crystal & symmetry & system & method & remark & result \\
\hline
CaPtAl & P4/nmm & - & rev-vdW-DF2 & - & density of states within about 0.2 eV of the Fermi level 0.525 states/eV per atom \\
Ti$_3$C$_2$N & No. 71 & - & GGA-PBEsol & - & density of states within about 0.2 eV of the Fermi level 0.260 states/eV per atom; shear modulus (Hill average) 213.1 GPa; Young's modulus (Hill average) 510.1 GPa; Poisson's ratio (Hill average) 0.197; longitudinal speed of sound in a polycrystal 10.43 km/s; transverse speed of sound in a polycrystal 6.406 km/s \\
Sc$_2$Ni$_2$Si & No. 15 & (0 1 0) surface plane, 5.0 Å film & GGA-PBEsol & - & density of states within about 0.2 eV of the Fermi level 0.830 states/eV per atom \\
TaIr5 & Cmmm & (100) surface, 5.8 Å film & HSE12s & - & density of states within about 0.2 eV of the Fermi level 0.794 states/eV per atom \\
Au$_3$Ag$_2$ & No. 83 & (1 1 0) surface plane, 9.0 Å film & HSE06 hybrid DFT & doubtful & density of states within about 0.2 eV of the Fermi level 0.278 states/eV per atom \\
Ti$_4$CrGe$_3$ & No. 140 & (1 0 1) surface plane, 8.8 Å film & GGA-PBEsol & - & density of states within about 0.2 eV of the Fermi level 1.094 states/eV per atom \\
VW8Mo4 & R-3m & (10-11) surface, 7.6 Å film & GAM & - & density of states within about 0.2 eV of the Fermi level 0.936 states/eV per atom \\
PdAu & - & (100) film, about 9 Å thick ({0001} on the underlying hexagonal axes), with Ag for the outermost Au & r2SCAN meta-GGA & - & density of states within about 0.2 eV of the Fermi level 0.599 states/eV per atom \\
MgIr$_4$ & No. 87 & (1 1 0) surface plane, 8.6 Å film & HSE06 hybrid DFT & - & density of states within about 0.2 eV of the Fermi level 0.509 states/eV per atom \\
La$_3$Al$_2$Sn$_2$ & No. 71 & - & HSE06 hybrid DFT & - & density of states within about 0.2 eV of the Fermi level 0.745 states/eV per atom \\
PtAgCu$_5$Al & No. 160 & (11-20) surface plane, 4.2 Å film & vdW-DF-C09 & doubtful & density of states within about 0.2 eV of the Fermi level 0.383 states/eV per atom \\
ordered Si$_{0.5}$Sn$_{0.5}$ & No. 69 & - & TM & - & density of states within about 0.2 eV of the Fermi level 0.088 states/eV per atom \\